Calculated properties

Calculations on NdCoGe₂ (space group Cmcm) with r²SCAN yield a net spin moment of 0.82 μB per atom.

Calculations on MnAg₃Se₄ (space group I4̄2m) with GGA-PBEsol yield a net spin moment of 0.26 μB per atom.

Calculations on the (100) surface of ZnVO3 (space group Pnma) (10.2 Å film) with GGA-PBEsol yield a net spin moment of 0.20 μB per atom.

Calculations on the (101̄0) face of NiAgCu₄ (space group P3̄m1) (4.5 Å film) with r²SCAN yield a net spin moment of 0.09 μB per atom.

Calculations on the (110) face of FeNi₂ (space group I4/mmm) (7.0 Å film) with GGA-PBEsol yield a net spin moment of 1.34 μB per atom.

With r²SCAN, we obtain for the (100) surface of tetragonal CrB (space group I41/amd) (4.3 Å film) (remark: doubtful) a net spin moment of 0.50 μB per atom.

With DFT-LDA, we obtain for the (110) surface of MgFe4Rh5 (space group P4/mmm) (8.4 Å film) a net spin moment of 1.65 μB per atom.

Calculations on the (100) face of MnIr₂Ni₆ (space group P1̄) (8.6 Å film) with HSE (remark: not the ground state) yield a net spin moment of 1.25 μB per atom.

With r2SCAN+rVV10, we obtain for the (010) face of LiFeAl₂O₆ (space group C2/m) (12.6 Å film) (remark: not the ground state) a net spin moment of 0.30 μB per atom.

Calculations on Sc3Ir2Co (space group Cmmm) with r2SCAN+rVV10 yield a net spin moment of 0.05 μB per atom.

Calculations on Ni₄Zn (space group I4/m) with optPBE-vdW yield a net spin moment of 0.23 μB per atom.

Calculations on Tl₂ReCl₂Br₄ (space group C2/m) with HSE (remark: not the ground state) yield a net spin moment of 0.33 μB per atom.

With HSE, we obtain for the (100) face of diiron boride (Fe₂B) (space group I4/mcm) (7.5 Å film) a net spin moment of 1.69 μB per atom.

Calculations on CrMnCoSi (space group F-43m) with TASK yield a net spin moment of 2.00 μB per atom.

With r2SCAN+SOC, we obtain for the (112̄0) face of GdAl₂Si₂ (space group P3̄m1) (4.2 Å film) a net spin moment of 1.43 μB per atom.

With r²SCAN, we obtain for the (110) face of Ti₄CoPd (space group P4/mmm) (8.5 Å film) a net spin moment of 0.35 μB per atom.

Calculations on TaFeTe₂ (space group P3m1) with HSEsol yield a net spin moment of 0.25 μB per atom.

Calculations on a (111) film of Ti6Al2C (about 14 Å thick (on the ordered crystal's own axes), with Cd for the outermost Al) with GGA-PBEsol yield a net spin moment of 0.22 μB per atom.

In experiments on MnAlGe (P4/nmm), the saturation moment per atom is 0.567 μB (Cu2Sb type). With r²SCAN, we obtain for Cu2Sb-type manganese aluminum germanide (space group P4/nmm) a net spin moment of 0.74 μB per atom.

Calculations on a free-standing 2D crystal of ZrVSe₄ (space group P2/m) (2 layers) with DFT-LDA yield a net spin moment of 0.18 μB per atom.

Calculations on the (001) surface of NpAs (space group Fm-3m) (8.6 Å film) with r²SCAN yield a net spin moment of 2.00 μB per atom.

With DFT-LDA, we obtain for the (110) face of MgNbCo₂ (space group P4/mmm) (8.6 Å film) a net spin moment of 0.00 μB per atom.

Calculations on a (100) film of Co3Si (about 8 Å thick, with Ni for the outermost Co) with GGA-PBEsol yield a net spin moment of 0.45 μB per atom.

Calculations on the (100) face of GdCuO₃ (space group Pnma) (6.2 Å film) with HSE yield a net spin moment of 1.40 μB per atom.

Calculations on the (110) face of Sc₅Co₄Ga (space group P4/mmm) (4.4 Å film) with HSE yield a net spin moment of 0.35 μB per atom.

Calculations on the (110) surface of K2Pd2CoS4 (space group Fmmm) (10.5 Å film) with r²SCAN yield a net spin moment of 0.22 μB per atom.

Calculations on CsCuF₃ (space group P4/mbm) with PBEsol+SOC yield a net spin moment of 0.04 μB per atom.

Calculations on the (101̄1) face of IrCo (space group P3̄m1) (8.8 Å film) with HISS yield a net spin moment of 1.24 μB per atom.

Calculations on a (001)-cut slab of RuIr₃Co (about 10 Å thick (on the ordered crystal's own axes), with Cu for the outermost Ir) with GGA-PBEsol yield a net spin moment of 0.29 μB per atom.

Calculations on a (101)-cut slab of Ti₃RuZn₂ (about 9 Å thick ({310} on the underlying cubic axes), with Nb for the outermost Ti) with r²SCAN yield a net spin moment of 0.12 μB per atom.

Calculations on the (100) face of Pt₆Ni₅Al (space group C2/m) (6.5 Å film) with r²SCAN yield a net spin moment of 0.52 μB per atom.

Calculations on gamma-manganese selenide with GGA-PBEsol (remark: not the ground state) yield a net spin moment of 2.48 μB per atom.